crystal & space group & theory & result \\
\hline
In2AsSe & P4/mmm & r2SCAN & ⟨q_Bader⟩(In) 0.89 e; ⟨q_Bader⟩(As) -0.87 e; ⟨q_Bader⟩(Se) -0.92 e \\
Mn6FeZnN2 & P4/mmm & r2SCAN & shortest Fe–N bond length 1.92 Å; shortest Mn–N bond length 1.96 Å; Mn–Mn nearest-neighbor distance 2.73 Å; shortest Mn–Zn bond length 2.80 Å \\
Ba3YB24 & P4/mmm & r2SCAN & shear modulus of elasticity 125 GPa; tensile modulus 297 GPa; negative ratio of transverse to axial strain 0.19; mass density 4.20 g/cm^3; bulk modulus B 159 GPa; universal anisotropy index A^U 0.82 \\
Rb4Zr6CCl18 & C2/m & r2SCAN+rVV10 & band center ε_3p − E_VBM of occupied Cl states -3.96 eV \\